Pd3PtSe8 in R-3m was studied in r²SCAN+rVV10, where its σ_abs/V for a small spherical nanoparticle in water at λ = 400–700 nm equals 14 μm²/μm³ and its σ_abs/V for a small spherical nanoparticle in water at λ = 700–1350 nm equals 3.6 μm²/μm³.